First-principles data

[DFT-r2SCAN] ceria (CeO2) [Fm-3m], Cd on Ce's site (remark: this charge state isn't settled): Bader charge of the Cd atom in charge state +3 = 1.45 e, Bader charge of the Cd atom in charge state +1 = 1.38 e, Bader charge of the Cd atom in charge state 0 = 1.40 e, Bader charge of the Cd atom in charge state -2 = 1.38 e
[r²SCAN+rVV10] CdF2(111), top Cd atom (originally bonded to 7 F) carrying 2 NMe2 (the surface has 2 F fewer), 1.50 nm² cell (remark: a state may be metastable): Bader charge of the Cd atom = 1.34 e, total Bader charge of the ligands = -0.94 e, Δz of the Cd atom (positive outward) = 0.31 Å, shortest bond length between the Cd atom and the surface = 2.40 Å, no. of Cd-surface bonds left = 5
[r²SCAN+rVV10] orthorhombic Sb₂Se₃ [Pnma], point defect Cd_{Sb}, 4c Wyckoff site, 6 Se neighbors, mean distance 2.95 Å: Bader charge of the Cd atom in charge state +1 = 0.84 e, Bader charge of the Cd atom in charge state -1 = 0.81 e